* monoclinic CdMnS2 [C2/m], biaxial ε∥ = +2%, (001) plane: DFT (PBE) longest Cd–neighbour distance in the first coordination sphere 2.777 Å, relative change in the (001) interplanar spacing -1.461 %